DFT results

oxygen adsorbed on Ir(111) after dosing 50 L O2 at 280 K
functional: BEEF-vdW (VASP)
E_ads of the last O atoms: -0.62 eV
E_ads,avg(O): -1.27 eV